Computed values

Cl in place of Al at the NiAl(110)/AlN(0001̄) (wurtzite, N-terminated) coincidence interface, solute replacing the most open Al atom, one per 0.93 nm², 8:11 surface-cell coincidence, 12.4° rotation, strain on AlN 3.7% and -2.7% | DFT (r2SCAN) (remark: not checked against measurements; an idealized interface, with no sites tried inside the AlN) | segregation energy from a substitutional site in bulk NiAl (negative if bound) -2.39 eV